Relaxed structures from a DFT study of SiHCl3 adsorbed on Si-terminated PtSi(011) (axes b < a < c) precovered with 17.7 Pt per nm²

They can include metastable forms and reference structures, such as a clean host or a free molecule. Learned potentials proposed many of the starting structures, and made any amorphous part.

A slab (Cl3HPt76Si49), relaxed in rev-vdW-DF2 with the first 48 atoms held:
129
Lattice="13.2958 0 0 -5.9615 11.8844 0 0 0 27.5" pbc="T T F"
Si 6.135 1.099 6
Si 12.101 1.52 6
Si 1.321 4.07 6
Si 7.286 4.491 6
Si -3.494 7.041 6
Si 2.472 7.462 6
Si 4.988 10.012 6
Si -2.342 10.433 6
Pt 3.877 0.831 6.859
Pt 8.06 2.352 6.859
Pt -0.938 3.802 6.859
Pt 3.245 5.323 6.859
Pt 7.544 6.773 6.859
Pt -1.569 8.294 6.859
Pt 2.729 9.744 6.859
Pt 6.912 11.265 6.859
Pt 10.164 0.376 7.21
Pt 1.167 1.826 7.21
Pt 5.35 3.347 7.21
Pt 9.648 4.797 7.21
Pt 0.535 6.318 7.21
Pt 4.834 7.768 7.21
Pt -4.279 9.289 7.21
Pt 0.019 10.739 7.21
Si 7.906 0.108 8.069
Si 10.422 2.658 8.069
Si 3.091 3.079 8.069
Si 5.607 5.629 8.069
Si -1.723 6.051 8.069
Si 0.793 8.601 8.069
Si 6.758 9.022 8.069
Si -4.021 11.572 8.069
Si 4.608 0.151 9.099
Si 7.124 2.701 9.099
Si -0.206 3.122 9.099
Si 2.31 5.672 9.099
Si 8.275 6.093 9.099
Si -2.505 8.643 9.099
Si 3.461 9.065 9.099
Si 5.977 11.615 9.099
Pt 0.567 0.984 9.958
Pt 4.866 2.433 9.958
Pt 9.049 3.955 9.958
Pt 0.051 5.405 9.958
Pt 4.234 6.926 9.958
Pt 8.533 8.376 9.958
Pt -0.58 9.897 9.958
Pt 3.719 11.347 9.958
Pt 11.149 1.954 10.242
Pt 2.164 3.426 10.228
Pt 5.831 9.372 10.227
Pt 6.941 0.462 10.258
Pt 6.346 4.944 10.31
Pt -2.689 6.403 10.258
Pt 1.52 7.895 10.251
Pt -3.28 10.886 10.306
Si 8.869 1.704 11.127
Si -1.948 4.263 11.081
Si -0.75 7.636 11.13
Si 1.72 10.207 11.084
Si 2.928 1.272 11.191
Si 4.113 4.624 11.199
Si 6.597 7.216 11.184
Si 7.782 10.567 11.19
Si 0.785 4.658 12.208
Si 4.463 10.6 12.21
Si -0.437 1.235 12.302
Si 5.505 1.672 12.263
Si 8.013 4.26 12.284
Si 3.232 7.187 12.299
Si 9.173 7.607 12.263
Si -1.609 10.208 12.282
Pt 1.544 2.456 12.785
Pt 5.218 8.396 12.78
Pt 10.447 1.055 12.891
Pt 0.821 6.988 12.927
Pt 10.04 5.43 12.993
Pt 0.411 11.377 12.995
Pt -1.19 3.483 13.143
Pt 5.671 3.945 13.148
Pt 2.484 9.429 13.145
Pt -3.941 9.873 13.129
Pt 3.047 5.024 13.24
Pt 6.745 10.95 13.248
Pt 7.81 2.007 13.263
Pt -1.813 7.948 13.254
Pt 3.61 0.492 13.373
Pt 7.286 6.433 13.359
Si 9.8 3.259 14.211
Si 0.173 9.207 14.207
Si -0.988 5.784 14.277
Si 2.701 11.733 14.281
Si 4.396 2.441 14.684
Si 8.069 8.377 14.709
Pt 0.057 1.503 14.892
Si 5.455 5.684 14.924
Pt 3.742 7.424 14.879
Si -4.248 11.62 14.87
Pt 2.236 3.283 15.317
Pt 5.91 9.222 15.312
Pt 1.562 5.874 15.427
Pt 5.212 11.816 15.363
Pt 6.45 1.839 15.821
Pt -0.286 4.092 15.849
Pt -3.171 7.772 15.807
Pt 3.384 10.026 15.845
Pt 10.518 5.133 15.958
Pt 0.894 11.079 15.953
Pt 4.426 0.121 16.128
Pt 11.006 2.428 16.062
Pt 8.085 6.062 16.127
Pt 1.377 8.376 16.057
Pt 8.56 3.416 16.224
Pt -1.071 9.362 16.215
Pt 8.908 0.799 16.424
Pt -0.719 6.742 16.413
Pt 3.736 5.204 16.613
Pt -3.446 10.278 16.648
Pt 6.199 4.324 16.727
Pt 7.375 11.184 16.652
Pt 2.04 1.071 16.854
Pt 5.691 7.018 16.887
Pt 4.176 2.636 17.066
Pt 7.842 8.584 17.09
H 6.303 11.159 18.457
Cl 4.435 8.923 19.027
Si 6.011 10.144 19.537
Cl 7.675 8.94 19.833
Cl 5.583 11.083 21.297

A slab (Cl3HPt76Si49), relaxed in rev-vdW-DF2 with the first 48 atoms held:
129
Lattice="13.2958 0 0 -5.9615 11.8844 0 0 0 27.5" pbc="T T F"
Si 6.135 1.099 6
Si 12.101 1.52 6
Si 1.321 4.07 6
Si 7.286 4.491 6
Si -3.494 7.041 6
Si 2.472 7.462 6
Si 4.988 10.012 6
Si -2.342 10.433 6
Pt 3.877 0.831 6.859
Pt 8.06 2.352 6.859
Pt -0.938 3.802 6.859
Pt 3.245 5.323 6.859
Pt 7.544 6.773 6.859
Pt -1.569 8.294 6.859
Pt 2.729 9.744 6.859
Pt 6.912 11.265 6.859
Pt 10.164 0.376 7.21
Pt 1.167 1.826 7.21
Pt 5.35 3.347 7.21
Pt 9.648 4.797 7.21
Pt 0.535 6.318 7.21
Pt 4.834 7.768 7.21
Pt -4.279 9.289 7.21
Pt 0.019 10.739 7.21
Si 7.906 0.108 8.069
Si 10.422 2.658 8.069
Si 3.091 3.079 8.069
Si 5.607 5.629 8.069
Si -1.723 6.051 8.069
Si 0.793 8.601 8.069
Si 6.758 9.022 8.069
Si -4.021 11.572 8.069
Si 4.608 0.151 9.099
Si 7.124 2.701 9.099
Si -0.206 3.122 9.099
Si 2.31 5.672 9.099
Si 8.275 6.093 9.099
Si -2.505 8.643 9.099
Si 3.461 9.065 9.099
Si 5.977 11.615 9.099
Pt 0.567 0.984 9.958
Pt 4.866 2.433 9.958
Pt 9.049 3.955 9.958
Pt 0.051 5.405 9.958
Pt 4.234 6.926 9.958
Pt 8.533 8.376 9.958
Pt -0.58 9.897 9.958
Pt 3.719 11.347 9.958
Pt 11.152 1.954 10.236
Pt 2.161 3.428 10.238
Pt 1.529 7.899 10.239
Pt 5.831 9.372 10.239
Pt 6.942 0.461 10.256
Pt 6.344 4.946 10.306
Pt -2.687 6.395 10.257
Pt -3.283 10.885 10.287
Si 8.871 1.705 11.123
Si -1.941 4.257 11.088
Si -0.744 7.632 11.117
Si 1.729 10.208 11.082
Si 2.92 1.276 11.179
Si 4.11 4.628 11.206
Si 6.579 7.218 11.195
Si 7.779 10.568 11.187
Si 0.803 4.66 12.213
Si 9.17 7.573 12.246
Si 4.478 10.611 12.219
Si -0.424 1.233 12.319
Si 5.513 1.677 12.261
Si 8.009 4.264 12.285
Si 3.26 7.183 12.325
Si -1.582 10.197 12.27
Pt 1.551 2.456 12.81
Pt 5.232 8.424 12.825
Pt 10.469 1.067 12.88
Pt 0.843 7.006 12.895
Pt 10.041 5.42 12.989
Pt 0.422 11.382 12.991
Pt 5.675 3.938 13.138
Pt 2.497 9.442 13.146
Pt -3.909 9.846 13.072
Pt -1.167 3.495 13.152
Pt -1.806 7.93 13.241
Pt 3.62 0.486 13.339
Pt 7.817 2.006 13.257
Pt 3.062 5.007 13.269
Pt 6.806 10.944 13.291
Pt 7.266 6.434 13.369
Si 9.808 3.252 14.204
Si 0.185 9.201 14.179
Si -0.954 5.799 14.278
Si 2.716 11.752 14.294
Si 4.387 2.43 14.716
Si 8.024 8.399 14.664
Si -4.279 11.641 14.718
Pt 0.107 1.495 14.943
Si 5.376 5.689 14.889
Pt 3.718 7.464 14.906
Pt 5.207 11.847 15.348
Pt 2.271 3.276 15.377
Pt 1.543 5.898 15.397
Pt 5.903 9.282 15.393
Pt 6.444 1.86 15.809
Pt -0.278 4.098 15.841
Pt -3.206 7.798 15.76
Pt 10.52 5.158 15.936
Pt 3.368 10.049 15.865
Pt 0.877 11.11 15.937
Pt 4.37 0.175 16.068
Pt 11.006 2.451 16.064
Pt 8.085 6.082 16.119
Pt 1.342 8.409 16.062
Pt -1.127 9.425 16.128
Pt 8.551 3.44 16.207
Pt 8.903 0.824 16.438
Pt -0.746 6.788 16.401
Pt -3.53 10.353 16.5
Pt 3.72 5.272 16.645
Pt 6.182 4.356 16.669
Pt 7.29 11.208 16.799
Pt 5.704 7.042 16.864
Pt 7.85 8.599 17.069
Pt 1.986 1.131 17.181
Pt 4.188 2.67 17.18
H 0.471 0.566 17.877
Si 2.355 2.481 19.021
Cl 1.653 4.443 19.087
Cl 4.372 2.59 19.781
Cl 1.395 1.551 20.611

A slab (Cl3HPt76Si49), relaxed in rev-vdW-DF2 with the first 48 atoms held:
129
Lattice="13.2958 0 0 -5.9615 11.8844 0 0 0 27.5" pbc="T T F"
Si 6.135 1.099 6
Si 12.101 1.52 6
Si 1.321 4.07 6
Si 7.286 4.491 6
Si -3.494 7.041 6
Si 2.472 7.462 6
Si 4.988 10.012 6
Si -2.342 10.433 6
Pt 3.877 0.831 6.859
Pt 8.06 2.352 6.859
Pt -0.938 3.802 6.859
Pt 3.245 5.323 6.859
Pt 7.544 6.773 6.859
Pt -1.569 8.294 6.859
Pt 2.729 9.744 6.859
Pt 6.912 11.265 6.859
Pt 10.164 0.376 7.21
Pt 1.167 1.826 7.21
Pt 5.35 3.347 7.21
Pt 9.648 4.797 7.21
Pt 0.535 6.318 7.21
Pt 4.834 7.768 7.21
Pt -4.279 9.289 7.21
Pt 0.019 10.739 7.21
Si 7.906 0.108 8.069
Si 10.422 2.658 8.069
Si 3.091 3.079 8.069
Si 5.607 5.629 8.069
Si -1.723 6.051 8.069
Si 0.793 8.601 8.069
Si 6.758 9.022 8.069
Si -4.021 11.572 8.069
Si 4.608 0.151 9.099
Si 7.124 2.701 9.099
Si -0.206 3.122 9.099
Si 2.31 5.672 9.099
Si 8.275 6.093 9.099
Si -2.505 8.643 9.099
Si 3.461 9.065 9.099
Si 5.977 11.615 9.099
Pt 0.567 0.984 9.958
Pt 4.866 2.433 9.958
Pt 9.049 3.955 9.958
Pt 0.051 5.405 9.958
Pt 4.234 6.926 9.958
Pt 8.533 8.376 9.958
Pt -0.58 9.897 9.958
Pt 3.719 11.347 9.958
Pt 11.15 1.955 10.24
Pt 2.164 3.427 10.228
Pt 5.829 9.373 10.226
Pt 6.941 0.459 10.256
Pt 6.344 4.943 10.308
Pt -2.688 6.403 10.258
Pt 1.521 7.896 10.252
Pt -3.28 10.887 10.306
Si 8.868 1.704 11.126
Si -1.947 4.263 11.078
Si -0.751 7.638 11.131
Si 1.724 10.206 11.094
Si 2.928 1.272 11.194
Si 4.114 4.623 11.203
Si 6.594 7.215 11.179
Si 7.782 10.568 11.187
Si 0.786 4.663 12.209
Si 4.465 10.603 12.212
Si -0.435 1.233 12.304
Si 5.501 1.677 12.268
Si 8.011 4.256 12.283
Si 3.227 7.186 12.303
Si 9.177 7.608 12.254
Si -1.611 10.211 12.282
Pt 1.542 2.458 12.785
Pt 5.211 8.393 12.777
Pt 10.453 1.063 12.884
Pt 0.823 6.996 12.928
Pt 10.038 5.43 12.989
Pt 0.407 11.379 12.988
Pt -1.188 3.488 13.141
Pt -3.939 9.877 13.132
Pt 5.671 3.953 13.153
Pt 3.042 5.019 13.243
Pt 2.491 9.442 13.168
Pt 6.744 10.943 13.246
Pt 7.81 2.003 13.262
Pt -1.814 7.949 13.257
Pt 3.605 0.497 13.38
Pt 7.286 6.433 13.351
Si 9.797 3.257 14.208
Si 0.164 9.214 14.209
Si -0.987 5.782 14.272
Si 2.711 11.729 14.284
Si 4.385 2.455 14.68
Si 8.062 8.38 14.675
Pt 0.05 1.492 14.886
Si 5.482 5.701 14.947
Pt 3.74 7.406 14.881
Si -4.248 11.6 14.891
Pt 2.222 3.273 15.32
Pt 5.902 9.202 15.299
Pt 1.55 5.864 15.425
Pt 5.199 11.807 15.352
Pt 6.435 1.834 15.801
Pt -0.299 4.083 15.85
Pt -3.19 7.77 15.81
Pt 10.504 5.127 15.946
Pt 3.377 10.008 15.888
Pt 0.881 11.075 15.939
Pt 4.413 0.111 16.131
Pt 10.996 2.419 16.057
Pt 8.069 6.055 16.125
Pt 1.361 8.363 16.052
Pt 8.551 3.406 16.222
Pt -1.083 9.354 16.221
Pt 8.896 0.794 16.424
Pt -0.734 6.735 16.408
Pt 3.728 5.191 16.607
Pt 7.369 11.158 16.622
Pt 6.191 4.307 16.738
Pt -3.451 10.267 16.688
Pt 2.024 1.062 16.857
Pt 5.682 7.003 16.93
Pt 4.164 2.625 17.067
Pt 7.838 8.577 17.055
H 3.752 9.719 17.882
Si 4.329 9.699 19.28
Cl 5.824 11.095 19.436
Cl 5.113 7.818 19.646
Cl 2.873 10.091 20.651

A slab (Cl3HPt76Si49), relaxed in rev-vdW-DF2 with the first 48 atoms held:
129
Lattice="13.2958 0 0 -5.9615 11.8844 0 0 0 27.5" pbc="T T F"
Si 6.135 1.099 6
Si 12.101 1.52 6
Si 1.321 4.07 6
Si 7.286 4.491 6
Si -3.494 7.041 6
Si 2.472 7.462 6
Si 4.988 10.012 6
Si -2.342 10.433 6
Pt 3.877 0.831 6.859
Pt 8.06 2.352 6.859
Pt -0.938 3.802 6.859
Pt 3.245 5.323 6.859
Pt 7.544 6.773 6.859
Pt -1.569 8.294 6.859
Pt 2.729 9.744 6.859
Pt 6.912 11.265 6.859
Pt 10.164 0.376 7.21
Pt 1.167 1.826 7.21
Pt 5.35 3.347 7.21
Pt 9.648 4.797 7.21
Pt 0.535 6.318 7.21
Pt 4.834 7.768 7.21
Pt -4.279 9.289 7.21
Pt 0.019 10.739 7.21
Si 7.906 0.108 8.069
Si 10.422 2.658 8.069
Si 3.091 3.079 8.069
Si 5.607 5.629 8.069
Si -1.723 6.051 8.069
Si 0.793 8.601 8.069
Si 6.758 9.022 8.069
Si -4.021 11.572 8.069
Si 4.608 0.151 9.099
Si 7.124 2.701 9.099
Si -0.206 3.122 9.099
Si 2.31 5.672 9.099
Si 8.275 6.093 9.099
Si -2.505 8.643 9.099
Si 3.461 9.065 9.099
Si 5.977 11.615 9.099
Pt 0.567 0.984 9.958
Pt 4.866 2.433 9.958
Pt 9.049 3.955 9.958
Pt 0.051 5.405 9.958
Pt 4.234 6.926 9.958
Pt 8.533 8.376 9.958
Pt -0.58 9.897 9.958
Pt 3.719 11.347 9.958
Pt 11.15 1.954 10.243
Pt 2.164 3.427 10.227
Pt 5.83 9.372 10.226
Pt 6.941 0.462 10.258
Pt 6.346 4.944 10.309
Pt -2.688 6.404 10.259
Pt 1.52 7.895 10.25
Pt -3.281 10.886 10.307
Si 8.871 1.702 11.129
Si -1.948 4.263 11.079
Si -0.751 7.638 11.133
Si 1.72 10.207 11.083
Si 2.928 1.272 11.191
Si 4.114 4.624 11.198
Si 6.595 7.217 11.182
Si 7.781 10.567 11.189
Si 0.786 4.66 12.208
Si 4.46 10.602 12.21
Si -0.436 1.235 12.304
Si 5.503 1.674 12.264
Si 8.013 4.26 12.282
Si 3.234 7.186 12.302
Si 9.175 7.609 12.261
Si -1.611 10.209 12.284
Pt 1.545 2.458 12.782
Pt 5.218 8.398 12.781
Pt 10.448 1.057 12.898
Pt 0.821 6.991 12.925
Pt 10.04 5.431 12.993
Pt 0.41 11.378 12.994
Pt -1.189 3.487 13.143
Pt 5.673 3.948 13.149
Pt 2.482 9.429 13.144
Pt -3.944 9.874 13.131
Pt 3.047 5.021 13.24
Pt 6.737 10.947 13.245
Pt 7.809 2.008 13.262
Pt -1.813 7.95 13.259
Pt 3.61 0.494 13.375
Pt 7.289 6.435 13.355
Si 9.798 3.261 14.21
Si 0.174 9.207 14.21
Si -0.987 5.784 14.277
Si 2.697 11.733 14.279
Si 4.395 2.445 14.681
Si 8.068 8.379 14.707
Pt 0.057 1.5 14.884
Si 5.47 5.69 14.927
Pt 3.741 7.418 14.878
Si -4.243 11.606 14.879
Pt 2.233 3.278 15.315
Pt 5.904 9.218 15.321
Pt 1.557 5.871 15.421
Pt 5.211 11.812 15.372
Pt 6.447 1.835 15.817
Pt -3.177 7.772 15.819
Pt 3.382 10.02 15.843
Pt -0.289 4.088 15.851
Pt 10.514 5.132 15.957
Pt 0.894 11.074 15.952
Pt 4.427 0.115 16.13
Pt 11.004 2.426 16.06
Pt 8.079 6.061 16.125
Pt 1.378 8.37 16.061
Pt 8.559 3.412 16.224
Pt -1.07 9.356 16.222
Pt 8.906 0.795 16.422
Pt -0.722 6.738 16.414
Pt 3.735 5.195 16.601
Pt 7.39 11.175 16.613
Pt 6.199 4.316 16.73
Pt -3.437 10.273 16.673
Pt 2.039 1.069 16.851
Pt 5.687 7.01 16.898
Pt 4.174 2.631 17.065
Pt 7.835 8.589 17.087
Cl 4.471 8.307 19.241
Cl 5.825 11.379 19.338
Cl 7.74 8.67 19.891
Si 5.872 9.507 20.146
H 5.592 9.575 21.593

A slab (Cl3HPt76Si49), relaxed in rev-vdW-DF2 with the first 48 atoms held:
129
Lattice="13.2958 0 0 -5.9615 11.8844 0 0 0 27.5" pbc="T T F"
Si 6.135 1.099 6
Si 12.101 1.52 6
Si 1.321 4.07 6
Si 7.286 4.491 6
Si -3.494 7.041 6
Si 2.472 7.462 6
Si 4.988 10.012 6
Si -2.342 10.433 6
Pt 3.877 0.831 6.859
Pt 8.06 2.352 6.859
Pt -0.938 3.802 6.859
Pt 3.245 5.323 6.859
Pt 7.544 6.773 6.859
Pt -1.569 8.294 6.859
Pt 2.729 9.744 6.859
Pt 6.912 11.265 6.859
Pt 10.164 0.376 7.21
Pt 1.167 1.826 7.21
Pt 5.35 3.347 7.21
Pt 9.648 4.797 7.21
Pt 0.535 6.318 7.21
Pt 4.834 7.768 7.21
Pt -4.279 9.289 7.21
Pt 0.019 10.739 7.21
Si 7.906 0.108 8.069
Si 10.422 2.658 8.069
Si 3.091 3.079 8.069
Si 5.607 5.629 8.069
Si -1.723 6.051 8.069
Si 0.793 8.601 8.069
Si 6.758 9.022 8.069
Si -4.021 11.572 8.069
Si 4.608 0.151 9.099
Si 7.124 2.701 9.099
Si -0.206 3.122 9.099
Si 2.31 5.672 9.099
Si 8.275 6.093 9.099
Si -2.505 8.643 9.099
Si 3.461 9.065 9.099
Si 5.977 11.615 9.099
Pt 0.567 0.984 9.958
Pt 4.866 2.433 9.958
Pt 9.049 3.955 9.958
Pt 0.051 5.405 9.958
Pt 4.234 6.926 9.958
Pt 8.533 8.376 9.958
Pt -0.58 9.897 9.958
Pt 3.719 11.347 9.958
Pt 2.161 3.429 10.227
Pt 1.521 7.898 10.236
Pt 5.83 9.368 10.228
Pt 6.941 0.46 10.259
Pt 11.149 1.954 10.25
Pt 6.35 4.943 10.303
Pt -2.689 6.401 10.257
Pt -3.284 10.885 10.307
Si 8.878 1.694 11.132
Si -1.942 4.264 11.092
Si -0.766 7.649 11.123
Si 1.721 10.204 11.08
Si 2.927 1.272 11.184
Si 4.117 4.623 11.184
Si 6.595 7.212 11.192
Si 7.779 10.566 11.196
Si 0.801 4.663 12.217
Si 4.453 10.6 12.209
Si -0.442 1.244 12.299
Si 5.507 1.658 12.255
Si 8.026 4.261 12.284
Si 3.223 7.167 12.306
Si 9.166 7.603 12.263
Si -1.62 10.198 12.284
Pt 1.542 2.449 12.78
Pt 5.202 8.391 12.78
Pt 10.453 1.051 12.922
Pt 0.817 7.013 12.869
Pt 10.04 5.429 12.995
Pt 0.405 11.369 12.989
Pt 5.698 3.924 13.127
Pt 2.479 9.434 13.145
Pt -3.96 9.879 13.14
Pt -1.173 3.5 13.158
Pt 6.714 10.959 13.241
Pt 7.818 1.999 13.26
Pt 3.091 4.989 13.25
Pt -1.825 7.944 13.264
Pt 3.608 0.486 13.363
Pt 7.269 6.427 13.376
Si 9.805 3.263 14.215
Si 0.165 9.195 14.207
Si -0.958 5.808 14.314
Si 2.685 11.722 14.283
Si 4.387 2.436 14.672
Si 8.053 8.378 14.679
Pt 0.053 1.473 14.881
Si 5.367 5.66 14.877
Pt 3.71 7.428 14.885
Si -4.205 11.61 14.909
Pt 2.228 3.264 15.302
Pt 1.518 5.856 15.314
Pt 5.889 9.211 15.309
Pt 5.206 11.801 15.417
Pt 6.434 1.821 15.793
Pt -3.192 7.764 15.803
Pt -0.301 4.063 15.869
Pt 3.366 10.014 15.859
Pt 0.874 11.06 15.945
Pt 10.505 5.122 15.959
Pt 4.405 0.104 16.131
Pt 10.986 2.416 16.07
Pt 8.074 6.048 16.131
Pt 1.364 8.349 16.052
Pt 8.537 3.406 16.215
Pt -1.082 9.338 16.217
Pt 8.89 0.785 16.423
Pt -0.729 6.715 16.468
Pt 7.385 11.14 16.615
Pt 6.159 4.322 16.66
Pt 3.674 5.223 16.661
Pt -3.446 10.252 16.708
Pt 2.017 1.063 16.874
Pt 5.684 7.002 16.852
Pt 4.162 2.624 17.055
Pt 7.826 8.567 17.059
H 2.479 5.411 18.281
Cl 0.542 3.317 19.039
Si 1.522 5.087 19.412
Cl 0.138 6.594 19.589
Cl 2.578 4.911 21.148
